| Crystal | Space group | System | Theory | Result |
|---|---|---|---|---|
| Ta | Im-3m, no. 229 | lithium diffusion via vacancies, on Ta's site, paired with a vacancy of Ta | r²SCAN | QTAIM (Bader) net atomic charge of Li at the saddle point 0.82 e; magnetic moment of Li at the transition state 0 μB; saddle-point relaxation volume -10.9 Å³; shortest Li-Ta interatomic distance at the saddle point 2.78 Å |
| wurtzite ZnO | P63mc | Li on Zn's site next to interstitial Li, charge 0, atom: Li with 4 O at 1.82 to 2.04 Å, 1 Li at 2.07 Å and 3 Zn at 2.45 to 2.54 Å, part of the defect | r²SCAN | QTAIM atomic charge of Li in the ground state 0.84 e |
| MoP | P-6m2, no. 187 | interstitial lithium (Li_i) diffusion | r²SCAN | Bader charge of Li in the lowest-energy configuration 0.77 e; Li magnetic moment in the lowest-energy configuration 0 μB; ΔV_rel (ground state) 7.3 Å³; shortest Li-P distance in the lowest-energy state 2.03 Å; shortest Li-Mo distance in the lowest-energy state 2.48 Å |
| wurtzite GaN | P63mc, no. 186 | Li_Ga–O_N, charge -1, atom: Li with 3 N at 2.00 to 2.01 Å and 1 O at 2.12 Å, part of the defect | r²SCAN | QTAIM atomic charge of Li in the ground state 0.84 e |
| HfC | Fm-3m | Li migration by the vacancy mechanism, on Hf's site, paired with a vacancy of Hf | r²SCAN | QTAIM (Bader) net atomic charge of Li at the saddle point 0.85 e; magnetic moment of Li at the transition state 0 μB; saddle-point relaxation volume 4.0 Å³; shortest Li-C interatomic distance at the saddle point 1.94 Å |